| formula | symmetry | case | method | remark | result |
|---|---|---|---|---|---|
| TaCo2Al | Fm-3m | -2.25% uniaxial strain along [110], other dimensions held | HSE06 | without LO-TO splitting | highest zone-center phonon 344 cm⁻¹ |
| zinc-blende CdSe | - | -1% biaxial strain in the (110) plane | r²SCAN | - | lowest optical phonon at the zone centre (negative if imaginary) 164.9 cm⁻¹ |
| ScInSe2 (scandium indium selenide) | P6_3/mmc | - | SCAN | - | calculated smallest direct gap 1.157 eV |
| Fe-Ru-Cd compound Fe2RuCd3 | P4/mmm | - | PBEsol+DMFT | - | calculated band gap 0.00 eV |
| Mg2NbO3 | C2/m | - | HSE06 | - | formation energy -2.42 eV per atom |
| LaAg3Au | Imm2 | - | HSE06 | - | density of states within about 0.4 eV of the Fermi level 0.375 states/eV per atom; highest zone-centre vibration of the computed cell 183.9 cm⁻¹ |
| Hf-Pd-Pb compound HfPdPb | F-43m | - | PET-OMat-S (machine-learned potential) | - | bulk modulus 107 GPa |
| Mg3Pb2HgS6 (magnesium lead mercury sulfide) | P3m1 | - | r²SCAN | - | formation energy -0.99 eV per atom |